According to transition-state theory on r2SCAN+rVV10, the reaction O-SiMe(OMe)2* + H2O → O-SiMe(OH)(OMe)* + MeOH (co-reactant's ligand exchange; following O-H* + SiMe(OMe)3 → O-SiMe(OMe)2* + MeOH; the grafted Si is bonded to one O of the surface) on SiO2(101) (α-cristobalite, 4.9 single silanols/nm²) (1.63 nm² cell) (remark: this method missed its lab check on barriers; a higher saddle may lie on the way) has a log10 of the number of barrier crossings per second per free site from the gas at 1 Torr and 100 °C of -5.2, a log10 of the number of barrier crossings per second per free site from the gas at 1 Torr and 200 °C of -4.0, a log10 of the number of barrier crossings per second per free site from the gas at 1 Torr and 300 °C of -3.3, a log10 of the number of barrier crossings per second per free site from the gas at 1 Torr and 400 °C of -2.7, a log10(k/s⁻¹) from the adsorbed state at 100 °C of -3.5 and a log10(k/s⁻¹) from the adsorbed state at 200 °C of -0.4.